First-principles data

| formula | case | theory | remark | peak energy of the proposed pathway relative to the adsorbed products at infinite separation [eV] |
|---|---|---|---|---|
| the reaction Al(CH3)3* → Al(CH3)2* + CH3* on Al/Ir-terminated IrAl(110) precovered with 15.6 Ir per nm² | 1.02 nm² cell | rev-vdW-DF2 | this method missed its lab check on clean surfaces' barriers; an adsorbed state may be short-lived; no saddle, as the path falls straight to the products; a reactant or product has no intact minimum | 0.21 |